According to HSE06 on r2SCAN geometries, a Ga atom (bonded to 4 O at 1.82 to 1.87 Å) in underdense amorphous InGaZnO4 of density 5.53 g/cm³ (non-defective cell, melt-quench realization 5) (remark: such values missed their lab check; a learned potential made the glass) has a C_Q (e²qQ/h) of ⁷¹Ga of 18.7 MHz.